Computed values

According to TASK, Ca2MgHg3O6 in C2/m has an orientationally averaged effective hole mass (harmonic average) of 1.361 m₀.
At the r2SCAN+D3(BJ)-ATM level, YNaSSe in R3m, No. 160 shows an orientationally averaged effective hole mass (harmonic average) of 0.570 m₀.
According to r²SCAN, K₄Cs₄Te₃Se in I4mm, No. 107 (remark: doubtful) has an orientationally averaged effective hole mass (harmonic average) of 1.566 m₀.
At the r²SCAN level, Al₃GaAs₂SbP in Pm, No. 6 (remark: doubtful) shows an orientationally averaged effective hole mass (harmonic average) of 0.349 m₀.
At the GGA-PBEsol level, MgCdTe2 in I-42d shows an orientationally averaged effective hole mass (harmonic average) of 0.286 m₀, a Hill shear modulus of 12.66 GPa, a modulus of elasticity (Hill average) of 34.24 GPa, a single-crystal elastic constant C11 of 48.52 GPa, a single-crystal elastic constant C12 of 33.26 GPa and a single-crystal elastic constant C13 of 33.45 GPa.
According to r²SCAN, Zn₂BaGe₂O₇ in Cmcm, No. 63 has an orientationally averaged effective hole mass (harmonic average) of 2.889 m₀.
According to rVV10, a sheet of Hf2SnS6 in P-31m (2 layers) has an orientationally averaged effective hole mass (harmonic average) of 0.288 m₀.
At the HSE06+D3 level, GaSF in P3m1, No. 156 shows an orientationally averaged effective hole mass (harmonic average) of 0.551 m₀.
At the GGA-PBEsol level, AlScCu₂S₂Se₂ in C2, No. 5 shows an orientationally averaged effective hole mass (harmonic average) of 0.880 m₀.
At the LDA level, BeMgSe₂ in I4̄2d, No. 122 shows an orientationally averaged effective hole mass (harmonic average) of 0.480 m₀.
At the r²SCAN level, Tl₄C₂Se₅S in P1, No. 1 shows an orientationally averaged effective hole mass (harmonic average) of 1.060 m₀ and an energy relative to the composition-weighted average of Tl₂CS₃ and Tl₂CSe₃ in their C2/c forms of -1.859 meV per atom.
At the LDA level, ordered Ga₀.₂Al₀.₈N in I4/m, No. 87 (remark: doubtful) shows an orientationally averaged effective hole mass (harmonic average) of 0.605 m₀.